DFT results

Within r2SCAN, the (101) surface of BeZnSn2As4 (I-42m) (ending in half a plane of Zn over As, from the bulk band edges) is found to have an ionization potential (IP) of 4.91 eV.

Within r2SCAN+rVV10, YBrF2 (R-3m, #166) is found to have a computed band gap of 5.43 eV.

Within r2SCAN, the (100) surface of PbTiO3 (P21/m) (ending in Pb over O, from the bulk band edges) is found to have an EA of 1.91 eV.

Within r2SCAN+rVV10, the (011) facet of Cs2MnSnTe4 (Fddd, #70) (top layer Cs, then Te) is found to have a magnetic moment within the atomic spheres of the uppermost Mn atoms of 4.37 Bohr magnetons.

MgGa4O7 (C2/c) was studied in r2SCAN, where its d_NN(Ga–O) equals 1.80 Å and its d_NN(Mg–O) equals 2.01 Å.

Within r2SCAN with HSE06 band edges, Al(Si) in SrY2Si3O10 (P-1, #2) (Wyckoff position 2i (0.17, 0.86, 0.33), at the chemical potential limit that most favours the defect) (remark: further charges may be stable) is found to have a charge-state +1 formation energy (E_F at the VB maximum) of 2.36 eV, a charge-state 0 formation energy (E_F at the VB maximum) of 1.70 eV and a charge-state -1 formation energy (E_F at the VB maximum) of 3.23 eV.

The (101) facet of Ba2Bi (I4/mmm, #139) (top layer a half layer of Ba, then Ba and Bi) was studied in r2SCAN+rVV10, where its average surface stress (f_xx + f_yy)/2 (positive in tension) equals 0.6 N/m.

Within HSE06, the N(O)–Si(Ga) center in IGZO (P2/m, #10) (ordered alloy) is found to have a defect magnetic moment μ in the q = +3 state of 1 Bohr magnetons, a defect magnetic moment μ in the q = +2 state of 0 Bohr magnetons, a defect magnetic moment μ in the q = +1 state of 1 Bohr magnetons and a defect magnetic moment μ in the q = 0 state of 0 Bohr magnetons.

Interstitial Al in Ca3Al2As4 (C2/c) was studied in r2SCAN with HSE06 band edges, where its E_ZPL (hole capture, initial charge +1) equals 0.92 eV, its E_rel (h⁺ capture at q = +1) equals 0.32 eV, its mean energy of the phonons coupled to hole capture by a centre of charge +1 equals 24 meV, its lower-bound estimate of the Huang–Rhys parameter S for hole trapping in charge state +1 equals 13.2, its classical activation energy for non-radiative capture of a hole by the defect with charge +1 equals 0.29 eV and its PL peak position for radiative hole capture by the +1 charge state equals 0.60 eV.

Within r2SCAN, the (111) facet of Ca2ZrS4 (Pbam, #55) (top layer 2 S, then Ca, from the bulk band edges) is found to have an EA of 3.89 eV.

Within HSE06, the S(O)–Zr(Si) center in α-quartz silica (P3221, #154) (remark: some electrons of S_O–Zr_Si(-2) may be the host's own) is found to have a pair binding energy (Fermi level at the conduction band minimum, positive = bound) of 1.28 eV.

H(i) in wurtzite-stannite Ag2HgSnSe4 was studied in r2SCAN+rVV10 with HSE06 band edges, where its donor level (+1/0) above E_v equals 0.43 eV and its donor ionization energy (+1/0) equals 0.01 eV.

A random alloy of Mg0.938V0.062S (Fm-3m, #225) was studied in r2SCAN, where its mixing energy equals 1.3 meV/atom, its interaction parameter Ω equals 0.043 eV per shared site, its net spin magnetic moment per atom equals 0.00 μB per atom, its ρ_calc equals 2.75 g/cc and its unit-cell volume increase over the Vegard value equals 0.1 %.

Within r2SCAN, the (10-10) facet of Y3Mg3IrPdCu (P-6, #174) (top layer a half layer of Mg, then Pd) is found to have a work function φ of 3.48 eV.

The (100) facet of silver diphosphide (P21/c, #14) (top layer Ag, then P) was studied in r2SCAN, where its computed energy gap at the surface equals 0.81 eV.

The (210) facet of ordered Mg0.75Zn0.25O (P-43m, #215) (top layer Zn (out of MgZn), then a half layer of O, a half layer of Mg and 2 O, from the bulk band edges) was studied in HSE06, where its ionization potential (IP) equals 6.51 eV.

Within r2SCAN+rVV10, Ta2VTe6 (C2/m) is found to have a heat of formation of -0.44 eV/atom.

Within r2SCAN, the (103) facet of Sm2BiO2 (I4/mmm, #139) (top layer O, then Sm2Bi) is found to have a displacement of surface oxygen atoms away from the middle of the slab of 0.01 Å.

C(O) in θ-alumina (lattice site 4i, frac. coords [0.5, 0, 0.76]) was studied in HSE06 (remark: further charges may be stable), where its transition level (+4/+3) above E_v equals 1.14 eV, its transition level (+4/+3) below E_c equals 5.45 eV, its transition level (+3/+1) above E_v equals 1.70 eV, its transition level (+3/+1) below E_c equals 4.88 eV, its donor level (+1/0) above E_v equals 2.15 eV and its donor ionization energy (+1/0) equals 4.43 eV.

The (001) facet of cobalt diarsenide (Pnnm, #58) (top layer CoAs2, then CoAs2) was studied in r2SCAN, where its average surface stress (f_xx + f_yy)/2 (positive in tension) equals -0.3 N/m.

The (100) facet of NaUO2(BO3) (Pbcm, #57) (top layer Na, then O) was studied in r2SCAN, where its displacement of surface sodium atoms away from the middle of the slab equals -0.35 Å.

Within r2SCAN+rVV10 with HSE06 band edges, Al(Zn) in ordered Cd0.75Zn0.25Te (P-43m, #215) is found to have a donor level (+1/0) above E_v of 1.70 eV and a donor ionization energy (+1/0) of 0.01 eV.

Zr(Sc) in YScSe3 (C2/m, #12) (Wyckoff site 2a, x = 0, y = 0, z = 0) was studied in r2SCAN+rVV10 with HSE06 band edges, where its number of unpaired electrons in the +1 charge state equals 0.00 and its number of unpaired electrons in the 0 charge state equals 1.

V6Ga2C (I4/mmm, #139) was studied in r2SCAN, where its d_NN(V–C) equals 1.98 Å and its d_NN(V–Ga) equals 2.68 Å.